DFT results

Task: estimate the r²SCAN+rVV10 result for a single Mo adatom on monolayer WSe2.
Answer: closest Se separation at the diffusion saddle point (lowest-barrier hop) 2.85 Å, transition-state height above the clean surface's topmost atom, for the lowest-barrier hop 2.34 Å, q_Bader at the saddle point of the easiest hop 0.29 e and abs(ms) of the adatom from Hirshfeld partitioning, saddle point of the lowest-barrier hop 5.22 Bohr magnetons